DFT results

Within DFT-HSE06, the (11$\bar{2}$0) face of strontium metatantalate (SrTa$_2$O$_6$) (space group P$\bar{3}$1m) (5.3 Å thin film) is found to have a calculated band gap of 5.96 eV. When bulk SrTa2O6 (orthorhombic, Pnma) is measured, the band gap is 4.4 eV. A barium dopant on a niobium site in niobium(II) sulfide (NbS) (space group P3m1) (substituted fraction x = 1/18) was studied in DFT-PBEsol, where its density of states within about 0.4 eV of the Fermi level equals 0.602 states/eV per atom. In$_2$Zn$_2$Sc$_2$YLa (space group P$\bar{4}$m2) was studied in DFT (LDA) (remark: doubtful: it includes the strain energy of another functional's geometry), where its formation energy equals -0.36 eV per atom. Within DFT-r2SCAN, Al$_2$GaY$_8$ (space group P$\bar{1}$) is found to have a density of states within about 0.4 eV of the Fermi level of 0.965 states/eV per atom. the Ni$_5$Rh$_4$ (100) surface (space group I4/mmm) (15.5 Å thin film) was studied in DFT-r2SCAN, where its net magnetic moment equals 0.93 μB per atom. the GaMnGe (001) surface (space group I4/mmm) (23.0 Å thin film) was studied in DFT-HSE06 (remark: doubtful: it includes the strain energy of another functional's geometry), where its surface energy equals 0.62 J/m². Within DFT-r2SCAN, the CuSrGe (11$\bar{2}$0) surface (space group P6$_3$/mmc) (4.1 Å thin film) is found to have a density of states within about 0.2 eV of the Fermi level of 1.143 states/eV per atom. the Bi$_2$CaF$_8$ (100) surface (space group I4/mmm) (8.4 Å thin film) was studied in DFT-PBEsol, where its ionization potential equals 8.21 eV. Within DFT-r2SCAN, Si substituting for C in Mo5Ge3C (space group P63/mcm) (1 in 4) is found to have a density of states within about 0.4 eV of the Fermi level of 0.752 states/eV per atom. the MnMg$_3$O$_4$ (100) surface (space group I4/mmm) (8.5 Å thin film) was studied in PBEsol+DMFT (remark: not the ground state), where its largest lasting moment of a d shell in the paramagnet equals 4.844 μB and its largest instantaneous moment of a d shell equals 4.859 μB. the VY$_2$AsO$_8$ (100) surface (space group I$\bar{4}$m2) (10.6 Å thin film) was studied in vdW-DF-cx, where its ionization potential equals 7.41 eV. Within PBEsol+D3(BJ), the (101) face of cadmium monoxide (CdO) (space group I4/m) (10.4 Å thin film) is found to have a calculated band gap of 0.85 eV. Measurements on bulk CdO (Fm-3m) find an optical gap of 2.3 eV. A neutral zirconium self-interstitial in vacancy-ordered double perovskite caesium zirconium chloride (supercell of 36 atoms) was studied in DD-PBE0, where its net spin moment of the cell equals 2 μB and its largest spin moment on one atom equals 1.178 μB. A gold dopant on an iron site in PdPtFe$_4$ (space group F$\bar{4}$3m) (25% Au substitution) was studied in PBEsol+DMFT, where its largest lasting moment of a d shell in the paramagnet equals 2.399 μB and its largest instantaneous moment of a d shell equals 2.677 μB. Within DFT-PBEsol, the RuMo$_2$Ti$_2$ (110) surface (space group I4/mmm) (4.4 Å thin film) is found to have a work function of 4.47 eV. A silicon dopant on an aluminum site (site 1 of 3) in Al$_5$Cu (space group P4/mmm) (substituted fraction x = 1/20) was studied in SCAN+rVV10 (remark: doubtful: it includes the strain energy of another functional's geometry), where its substitution energy equals 0.52 eV.